Task: estimate the r2SCAN+U result for RbFeF₄ (P4/mmm, No. 123).
Answer: bulk modulus B 55 GPa

Q: What does DFT-r2SCAN give for In₂HfO₅ (Pnma, No. 62)?
A: The bulk modulus B is 161 GPa.

Q: What does DFT-r2SCAN give for Sc2Hf3N5 (C2/m)?
A: The bulk modulus B is 253 GPa.

Q: What does DFT-r2SCAN give for TaPd₉Ga₂ (P4/mmm, No. 123)?
A: The bulk modulus B is 185 GPa.

Task: estimate the DFT-r2SCAN result for monoclinic NaSbS2 (C2/c).
Answer: bulk modulus B 26 GPa

Task: estimate the DFT-PBEsol result for ordered V₃Ge₀.₅Si₀.₅ (Pm-3, No. 200).
Answer: bulk modulus B 205 GPa

Task: estimate the DFT-r2SCAN result for Mg8AlSn7As16 (I-4).
Answer: bulk modulus B 54 GPa

Q: What does DFT-r2SCAN give for Ba₅Y₈Zn₄O₂₁ (I4/m, No. 87)?
A: The bulk modulus B is 131 GPa.

Task: estimate the r2SCAN+rVV10 result for ScIrSb (F-43m, No. 216).
Answer: bulk modulus B 140 GPa

Q: What does r2SCAN+rVV10 give for Sn₄Se₄Br (I4/m, No. 87)?
A: The bulk modulus B is 35 GPa.

Q: What does r2SCAN+rVV10 give for Zr3GaO (Cmcm)?
A: The bulk modulus B is 156 GPa.

Q: What does DFT-r2SCAN give for Y₂Ag₇ (Cmcm, No. 63)?
A: The bulk modulus B is 90 GPa.

Q: What does r2SCAN+D4 give for ZrS₃ (P2₁/m, No. 11)?
A: The bulk modulus B is 39 GPa.

Task: estimate the DFT-r2SCAN result for HfZrNiP (P21/m).
Answer: bulk modulus B 169 GPa

Q: What does DFT-r2SCAN give for InAl₂As₃ (Cc, No. 9)?
A: The bulk modulus B is 69 GPa.

Q: What does r2SCAN+rVV10 give for Ga₃Se₄ (R-3m, No. 166)?
A: The bulk modulus B is 46 GPa.

Task: estimate the r2SCAN+rVV10 result for ordered Hg₀.₅Zn₀.₅GeSb₂ (I-4, No. 82).
Answer: bulk modulus B 53 GPa

Task: estimate the DFT-r2SCAN result for SrIrGe₃ (I4mm, No. 107).
Answer: bulk modulus B 95 GPa

Q: What does r2SCAN+rVV10 give for Hg₂ZnTe₂S (Cmc2₁, No. 36)?
A: The bulk modulus B is 52 GPa.

Task: estimate the r2SCAN+rVV10 result for Nb₂Te₂S (P2₁/m, No. 11).
Answer: bulk modulus B 37 GPa

Task: estimate the r2SCAN+U result for SrMnGe₂O₆ (C2/c, No. 15).
Answer: bulk modulus B 102 GPa

Q: What does DFT-r2SCAN give for hexagonal WSi₂?
A: The bulk modulus B is 238 GPa.
When WSi2 (I4/mmm) is measured, the bulk modulus is 222 GPa.

Q: What does DFT-r2SCAN give for LiSrBi (Pnma, No. 62)?
A: The bulk modulus B is 32 GPa.

Q: What does r2SCAN+D4 give for USb₂O₆ (C2/m, No. 12)?
A: The bulk modulus B is 45 GPa.